When triclinic C18H12N4 [P-1, no. 2] is calculated with rVV10 (remark: doubtful), the hole mass (harmonic mean over directions) is 0.747 m_e.
When monoclinic Y4N2STe2 [C2/m, no. 12] is calculated with SG4, the hole mass (harmonic mean over directions) is 0.339 m_e.
We ran vdW-DF2 on cubic Ca3GeO5 [P-43m, no. 215] (under biaxial strain of -0.5% in the (001) plane) (remark: doubtful) and found that its hole mass (harmonic mean over directions) is 2.181 m_e.
When HfV2WO10 [P4] is calculated with DFT-PBEsol (remark: doubtful), the hole mass (harmonic mean over directions) is 0.585 m_e.
We ran DFT-PBEsol on CaGe4O9 [C2] (+1% biaxial strain in the (010) plane, other dimensions held) (remark: doubtful) and found that its hole mass (harmonic mean over directions) is 3.762 m_e.
We ran SOGGA on monoclinic I2Br [C2, no. 5] (ε_[100] = +1%, uniaxial) (remark: doubtful) and found that its hole mass (harmonic mean over directions) is 0.973 m_e.
When rhombohedral In3GaAl3P7 [R3m, no. 160] is calculated with DFT-PBEsol, the hole mass (harmonic mean over directions) is 0.279 m_e.
When triclinic C22H12S4 [P-1, no. 2] (at 1 gigapascals) is calculated with DFT (LDA), the hole mass (harmonic mean over directions) is 4.174 m_e.
We ran rSCAN on orthorhombic GaAlBP3 [Imm2, no. 44] (keeping the InAlBP3 lattice) and found that its hole mass (harmonic mean over directions) is 0.274 m_e.
When monoclinic Cd2HgZnS4 [Pm, no. 6] (under biaxial strain of -1.5% in the (001) plane) is calculated with GLLB-SC, the hole mass (harmonic mean over directions) is 0.407 m_e.
When monoclinic Y2C3N6 [C2/m, no. 12] (ε_[010] = -1%, uniaxial) is calculated with DFT-PBEsol (remark: doubtful), the hole mass (harmonic mean over directions) is 1.444 m_e.
When triclinic C4H5N3O2 [P1, no. 1] (at 4 gigapascals) is calculated with r2SCAN+D3(BJ)-ATM, the hole mass (harmonic mean over directions) is 1.528 m_e.
When tetragonal cesium tetrabromomanganate(II) (Cs2MnBr4) [I4/mmm, no. 139] is calculated with r2SCAN+rVV10 (remark: not the ground state), the hole mass (harmonic mean over directions) is 0.522 m_e and the largest spin moment on one atom is 4.627 μB.
We ran DFT-r2SCAN on monoclinic Rb3SiTe3 [C2/m, no. 12] and found that its hole mass (harmonic mean over directions) is 0.961 m_e, its shear modulus (Hill average) is 8.72 GPa, its Young's modulus (Hill average) is 21.80 GPa, its Poisson's ratio (Hill average) is 0.251 and its longitudinal speed of sound in a polycrystal is 2.626 km/s.
We ran r2SCAN+rVV10 on MgGe2I6 [C2/m] (remark: doubtful) and found that its hole mass (harmonic mean over directions) is 0.901 m_e.
We ran DFT-HSE06 on orthorhombic MgVO3 [Cmcm, no. 63] (under biaxial strain of +2.4% in the (100) plane) and found that its hole mass (harmonic mean over directions) is 4.988 m_e, its largest spin moment on one atom is 1.032 μB, its energy relative to the unstrained cell is 13.29 meV/atom and its mean in-plane stress, positive in tension is 6.379 GPa.
We ran DFT-PBEsol on trigonal CaTiSeO6 [P312, no. 149] (remark: doubtful) and found that its hole mass (harmonic mean over directions) is 5.354 m_e.
We ran rVV10 on C2H6Cl5TaTe [Cmc21] and found that its hole mass (harmonic mean over directions) is 1.538 m_e.
When C9H8BrNS [P-1] is calculated with TASK (remark: doubtful), the hole mass (harmonic mean over directions) is 3.095 m_e.
We ran AK13 on rhombohedral In2Ga5PAs6 [R3m, no. 160] and found that its hole mass (harmonic mean over directions) is 0.251 m_e.
We ran vdW-DF2 on powellite (calcium molybdate) (shear strain of +4.5% between the [110] and [001] directions) and found that its hole mass (harmonic mean over directions) is 2.369 m_e, its energy relative to the unstrained cell is 2.996 meV/atom and its shear stress is 1.524 GPa.
When monoclinic C8H20AuF6N4P [C2/m, no. 12] (at 3 gigapascals) is calculated with rVV10 (remark: doubtful), the hole mass (harmonic mean over directions) is 2.659 m_e.
When monoclinic K2PdHg2Cl8 [C2/m, no. 12] is calculated with DFT-r2SCAN, the hole mass (harmonic mean over directions) is 3.278 m_e.
We ran N12 on chalcopyrite zinc silicon arsenide and found that its hole mass (harmonic mean over directions) is 0.160 m_e.
We ran DFT-r2SCAN on monoclinic indium disilicate (In2Si2O7) [P2_1/m, no. 11] (+1.5% axial strain along [100] at fixed cross-section) (remark: doubtful) and found that its hole mass (harmonic mean over directions) is 3.612 m_e.
When orthorhombic SiSSe [Ima2, no. 46] is calculated with MGGAC, the hole mass (harmonic mean over directions) is 1.654 m_e.
When monoclinic Cu2SiS3 [Cc, no. 9] (under biaxial strain of +1.5% in the (001) plane) is calculated with DFT-PBEsol, the hole mass (harmonic mean over directions) is 0.598 m_e, the energy relative to the unstrained cell is 4.273 meV/atom and the mean in-plane stress, positive in tension is 2.644 GPa.
When vacancy-ordered double perovskite rubidium hexachloroplatinate(IV) (under biaxial strain of +0.5% in the (001) plane) is calculated with DFT-PBEsol (remark: doubtful), the hole mass (harmonic mean over directions) is 2.599 m_e.
We ran GLLB-SC on tetragonal hafnia (remark: doubtful) and found that its hole mass (harmonic mean over directions) is 1.508 m_e.
When Ca2Ta2O7 [Fd-3m] (+1% uniaxial strain along [110]) is calculated with DFT-r2SCAN, the hole mass (harmonic mean over directions) is 1.742 m_e, the energy relative to the unstrained cell is 0.978 meV/atom and the uniaxial stress, positive in tension is 2.652 GPa.
When double perovskite NaLa2TaO6 (under biaxial strain of +2.4% in the (100) plane) is calculated with DFT-PBEsol (remark: doubtful), the hole mass (harmonic mean over directions) is 2.909 m_e.
When monoclinic Cd3Zn2Te4Se [Cm, no. 8] (at 3 gigapascals) is calculated with SG4, the hole mass (harmonic mean over directions) is 0.167 m_e.